## SrAgGa₂Si (space group No. 44)
r2SCAN results
electric field gradient (EFG) Vzz at silicon nuclei: -1.76 ×10²¹ V/m²
quadrupole asymmetry parameter for silicon: 0.08

## LiLuCu2As2 (space group P-3m1)
r2SCAN results
density of electronic states at εF: 0.044 per eV per atom

## LiRuIn₂ (space group No. 225)
r2SCAN results
distance between the nearest lithium and indium atoms: 2.80 Å
distance between the nearest ruthenium and indium atoms: 2.80 Å

## tetragonal lanthanum oxide fluoride
r2SCAN results
La 5d electron count per atom (filled states): 1.1
normalized first moment of the occupied La 5d projected density of states about the VBM: -2.16 eV
La 4f electron count per atom (filled states): 0.2
normalized first moment of the occupied La 4f projected density of states about the VBM: -1.17 eV
O 2p electron count per atom (filled states): 4.7
normalized first moment of the occupied O 2p projected density of states about the VBM: -1.02 eV

## KTl2BiCl6 (space group R3)
r²SCAN+rVV10 results
calculated min. direct gap (incl. SOC): 3.19 eV

## MgAg₂ZnAl (space group No. 156)
r2SCAN results
absorption cross section per particle volume (C_abs/V) for a small sphere immersed in water, 400 to 700 nm: 12 μm²/μm³
absorption cross section per particle volume (C_abs/V) for a small sphere immersed in water, 700 to 1350 nm: 9.1 μm²/μm³

## Hf₄Co₅Zn (space group No. 123)
r2SCAN results
ρ × λ (worst axis): 51.4 ×10⁻¹⁶ Ω m²
spin polarization P of the electric current: 45 %

## LiLaAmSbO₆ (space group No. 2)
r2SCAN results
electron effective mass for density of states calculations: 3.6 m_e
300 K effective density of conduction-band states NC: 1.7e+20 per cm³
energy offset of the next same-spin conduction band: 0.05 eV
separation between Ec↑ and Ec↓: 2.41 eV
effective mass of a hole (m*h): 19 m_e
m*_DOS,h: 12 m_e